Calculations on a single gas-phase pair of neutral Xe and Hf atoms (state: lowest found, energy reference: free atoms) with scalar-relativistic r²SCAN (remark: not checked against measurements) yield an E<sub>int</sub> at R = 0.9 Å of 474.0 eV, an E<sub>int</sub> at R = 1 Å of 307.4 eV and an E<sub>int</sub> at R = 1.1 Å of 204.0 eV.